With HISS, we obtain for a near-interface O vacancy in a-Al2O3/β-Ga2O3(-201) (a-Al2O3 side of interface 1, d = 3.1 Å) (remark: one site in one model; shallow levels aren't counted; a lower structure may be missing) a stable charge across the gap of β-Ga2O3 of 2 e.